Computed values

Task: estimate the SG4 result for Ni_{Ge} in TaGe2 (tantalum digermanide) [P3212, No. 153] (substitution level 1/18) (remark: doubtful: the average over energy may be far from the value at the Fermi level itself, and can even change the other way).
Answer: D(E) averaged from about 0.4 eV below to about 0.4 eV above E_F 0.343 states/eV per atom

Q: What does DFT (r2SCAN) give for Ru_{Co} in Co2FeAl [Fm-3m, No. 225] (25% Ru doping)?
A: The D(E) averaged from about 0.4 eV below to about 0.4 eV above E_F is 0.450 states/eV per atom, the electron spin polarization in an energy window around E_F is -15.03 %, the total spin moment per cell is 9.406 μB and the max. atomic spin moment m_s is 3.009 μB.

Task: estimate the DFT (r2SCAN) result for Mn4Ir2Co4CuAuAl4 [I-42m].
Answer: D(E) averaged from about 0.4 eV below to about 0.4 eV above E_F 0.307 states/eV per atom, electron spin polarization in an energy window around E_F 39.95 %, max. atomic spin moment m_s 3.589 μB and enthalpy of mixing ΔH_mix from the P-4m2 end members Mn2IrCo2CuAl2 and Mn2IrCo2AuAl2 2.333 meV per atom

Q: What does hybrid DFT (HSE06) give for As substituting for Ge in IrRhGe4 [Fddd] (1 in 16)?
A: The D(E) averaged from about 0.4 eV below to about 0.4 eV above E_F is 0.295 states/eV per atom.